Calculations on the reaction O-[C3H9Si]* + Zr(NMe2)4 → O-Zr(NMe2)3* + [C3H9Si]NMe2 (Zr(NMe2)4 = tetrakis(dimethylamido)zirconium) at a full inhibitor layer of (dimethylamino)trimethylsilane (bound by SiMe3(NMe2) + H* → SiC3H9* + C2H7N; 3.0 per nm²) on monoclinic ZrO2(-111), hydroxylated (4.5 bridging OH per nm²) (A = 1.33 nm² per cell) with optB88-vdW//r2SCAN+rVV10 (remark: not checked against measurements) yield a reaction energy from the separated reactants to the adsorbed products of 1.71 eV and a reaction energy from the separated reactants to the separated products of -0.11 eV.
With B2GP-PLYP-D3(BJ)//ωB97X-D3(BJ), we obtain for the gas-phase dissociative electron attachment e⁻ + Sn(OtBu) → Sn + OtBu⁻ (remark: not checked against measurements; an atom's spin-orbit lowering may be too small) a 0 K thermochemical threshold energy of 1.52 eV.
Calculations on HNMe2 adsorbed on a free monolayer of WS2 (coverage 0.72 per nm², intact) with RPBE-D3//r2SCAN+rVV10 (remark: not checked against measurements) yield an E_ads (negative for stable adsorption) of -0.39 eV.
Calculations on an O atom (neighbours Ga at 1.87 Å (which has 4 O), Ga at 1.92 Å (4 O), In at 2.11 Å (5 O); 2.56 Å from the defect) at an O vacancy (charge +2; the missing O was bonded to 2 In and 2 Ga; nearest metals Ga at 2.2 Å, In at 2.3 Å, Ga at 2.3 Å, In at 2.7 Å and Zn at 3.0 Å) in InGaZnO4 with an amorphous structure with r2SCAN with a full core hole (remark: such values missed their lab check; a learned potential made the glass; includes a lasting rearrangement of the glass) yield an O K-edge absorption onset shift relative to the same atom without the defect of -0.26 eV and an O K-edge XANES centroid shift (same atom, with defect minus without) of -0.05 eV.
Calculations on Al0.75Sc0.25N with 2.08% cation-site In doping in the layered-hexagonal (h-BN-type) phase, layers held planar (unstressed, disorder represented by a single Al35Sc12InN48 quasirandom cell) with PBEsol (remark: not checked against measurements) yield a lattice constant a of 3.410 Å and a c-axis length of 4.259 Å.
With r2SCAN, we obtain for a S dopant on a F site (S_F) in rhombohedral YOF [No. 166] a Bader charge of the S atom in charge state +5 of 2.45 e, a Bader charge of the S atom in charge state +1 of -0.24 e and a Bader charge of the S atom in charge state -1 of -1.29 e.
With LDA on r2SCAN+rVV10 geometries, we obtain for a freestanding (-111)-oriented monoclinic Hf0.5Zr0.5O2 (P21/c) thin film with a thickness of 6 cation layers (Hf and Zr in alternate planes, bare, doped with 2 Gd for Hf and 1 O vacancy per 44 Å² cell, dopants in the second cation layer) (remark: not checked against measurements; includes a move of the O vacancy to the surface) a solution energy E_sol referenced to C-type Gd2O3 and monoclinic HfO2 of 0.024 eV per Gd and a ΔE_vac(doped) − ΔE_vac(undoped) with ΔE_vac taken as dopant-side face minus far face of -0.33 eV.
Calculations on the gas-phase ion-pair formation e⁻ + VO(OMe)2 → VO(OMe)⁻ + OCH3⁺ (rearranged) + e⁻ with r2SCAN-D4//ωB97X-D3(BJ) (remark: not checked against measurements) yield a 0 K thermochemical threshold energy of 10.55 eV.
With RPBE//rev-vdW-DF2, we obtain for dissociation of adsorbed CH2NH into adsorbed CH2N and an adsorbed H atom on Al-terminated γ-TiAl(110) an intrinsic activation energy of the surface step, from the adsorbed reactant of 0.48 eV and an ETS − E(gas-phase reactant) of -0.23 eV.
Calculations on F-43m InP containing 7.3×10²⁰ cm⁻³ of S_P defects (3.7% of P sites) (neutral dopant repeated periodically, cell clamped at the dopant-free r2SCAN+rVV10 lattice, SO coupling ignored) with TASK on r2SCAN geometries (remark: not checked against measurements; the band is ill-defined at some k-points) yield a doped-to-undoped band velocity ratio at the Fermi surface, corrected for supercell band folding of 0.98, a band-unfolding weight on the Fermi surface of 84 %, a fraction of the band's weight on sulfur at the Fermi surface of 6.2 % and a projected weight of the undoped band on the atom to be replaced, at the Fermi surface of 1.6 %.
With r2SCAN, we obtain for the N-H pair (N_C–H_i) in cubic diamond (C) (trigonal C_3v center, charge q = 0) a H–C bond length at the defect of 1.037 Å, a N–H bond length at the defect of 1.296 Å and a net spin magnetic moment of 0 μ_B.
With LC-ωPBE-D3(BJ)/SMD//B3LYP-D4, we obtain for the aqueous cleavage of the Si-Si bond of SiF-Si at a corner of a ten-atom cage cut from silicon and capped with H, as on a (111) face (a cluster model of silicon) by F⁻ (plus 3 explicit H2O, etchant conc. 1 M, proceeding associatively) (remark: this method missed its lab check; the change with temperature is unreliable; rough, as its top isn't a saddle; B3LYP-D4 and ωB97M-V disagree, so the saddle may be misplaced) a log10 of the Eyring rate constant per bond (s⁻¹) at 80 °C and 1 M etchant of -4.0.